DFT results

When MoO2Cl2 adsorbed on a full inhibitor layer of butanethiol (bound by BuSH → C4H9S* + H*; 0.7 per nm²) on dehydrated surface of amorphous SiO2 bearing strained, exposed Si centers and 1.4 free OH groups per square nanometer (1.45 nm² cell, gas at 10 Pa) is calculated with transition-state theory on HSE06-D3(BJ)//r2SCAN+rVV10 (remark: not checked against measurements; one patch of a glass that a learned potential made; the slab has a lower form; with estimated vibrations), the lg θeq for molecular adsorption at 400 °C, with no reactions considered is -7.3.
We ran transition-state theory on optB88-vdW//r2SCAN+rVV10 on H2 adsorbed on amorphous Si3N4 slab with NH2 and NH densities of 4.3 and 4.3 nm⁻² bearing the N-WF5* species left when WF6 reacts with N-H* and gives off HF (1.16 nm² cell, gas at 10 Pa) (remark: not checked against measurements; one patch of a glass that a learned potential made; the precursor's own reaction is doubtful; the slab has a lower form) and found that its lg θeq for molecular adsorption at 250 °C, with no reactions considered is -7.5.
When bis(cyclopentadienyl)dimethylhafnium adsorbed on a full inhibitor layer of (dimethylamino)trimethylsilane (bound by SiMe3(NMe2) + H* → SiC3H9* + C2H7N; 2.5 per nm²) on amorphous HfO2 with 6.7 OH/nm² (1.19 nm² cell, gas at 10 Pa) is calculated with transition-state theory on rev-vdW-DF2//r2SCAN+rVV10 (remark: not checked against measurements; one patch of a glass that a learned potential made; with estimated vibrations), the lg θeq for molecular adsorption at 250 °C, with no reactions considered is -8.5.
We ran transition-state theory on optB88-vdW//r2SCAN+rVV10 on (ethylcyclopentadienyl)(pyrrolyl)ruthenium adsorbed on H/O/TiN(111) with a full O layer on the next-layer N sites and an H:O ratio of 1:3, H sitting on O (0.93 nm² cell, gas at 10 Pa) (remark: not checked against measurements) and found that its lg θeq for molecular adsorption at 250 °C, with no reactions considered is -1.1.
When MoO2Br2 adsorbed on a full inhibitor layer of (dimethylamino)trimethylsilane (bound by SiMe3(NMe2) → SiC5H14N* + ½ H2; 2.0 per nm²), less one molecule per cell, on clean (110) surface of molybdenum (1.54 nm² cell, gas at 10 Pa) is calculated with transition-state theory on rev-vdW-DF2//r2SCAN+rVV10 (remark: not checked against measurements; with estimated vibrations), the lg θeq for molecular adsorption at 400 °C, with no reactions considered is 0.0.
When MoCl5 adsorbed on a full inhibitor layer of thiophene (bound by thiophene → C4H4S*; 2.7 per nm²) on clean (110) surface of tungsten (1.48 nm² cell, gas at 10 Pa) is calculated with transition-state theory on r2SCAN+rVV10 (remark: not checked against measurements; the adsorbed precursor is ionized, so this holds only at about one per cell; with estimated vibrations), the lg θeq for molecular adsorption at 400 °C, with no reactions considered is -0.1.
When Hf(NO3)4 adsorbed on a full inhibitor layer of butanethiol (bound by BuSH → C4H9S* + ½ H2; 6.1 per nm²) on clean (111) surface of copper (1.48 nm² cell, gas at 10 Pa) is calculated with transition-state theory on r2SCAN+rVV10 (remark: not checked against measurements; with estimated vibrations), the lg θeq for molecular adsorption at 250 °C, with no reactions considered is -8.3.
We ran transition-state theory on rev-vdW-DF2//r2SCAN+rVV10 on H2 adsorbed on a full inhibitor layer of methanesulfonic acid (bound by MeSO3H → CH3SO3* + ½ H2; 5.7 per nm²) on bare Ru(0001) (1.57 nm² cell, gas at 10 Pa) (remark: r2SCAN+rVV10 missed its lab check on layers' densities and losses; the reference surface relaxed to a lower form) and found that its lg θeq for molecular adsorption at 250 °C, with no reactions considered is -4.7.
When MoCl5 adsorbed on a full inhibitor layer of aniline (bound by aniline + OH* → C6H6N* + H2O; 3.9 per nm²) on amorphous Ta2O5 with 4.7 OH/nm² (1.27 nm² cell, gas at 10 Pa) is calculated with transition-state theory on optB88-vdW//r2SCAN+rVV10 (remark: not checked against measurements; its electronic state is in doubt; one patch of a glass that a learned potential made; the adsorbed precursor is ionized, so this holds only at about one per cell; the slab has a lower form; with estimated vibrations), the lg θeq for molecular adsorption at 400 °C, with no reactions considered is -6.2.
We ran transition-state theory on HSE06-D3(BJ)//r2SCAN+rVV10 on MoOCl4 adsorbed on NH2/OH/NH-terminated amorphous Si2N2O (1.7, 3.4 and 3.4 groups/nm², respectively) (1.18 nm² cell, gas at 10 Pa) (remark: not checked against measurements; one patch of a glass that a learned potential made; the slab has a lower form) and found that its lg θeq for molecular adsorption at 250 °C, with no reactions considered is -2.0.
When H2 adsorbed on amorphous Al2O3 with 7.2 OH per nm², carrying the product of Ru(dmbd)(CO)3 → Ru(dmbd)(CO)2* + CO (1.11 nm² cell, gas at 10 Pa) is calculated with transition-state theory on ωB97M-V//r2SCAN+rVV10 (remark: not checked against measurements; one patch of a glass that a learned potential made; the slab has a lower form), the lg θeq for molecular adsorption at 250 °C, with no reactions considered is -7.1.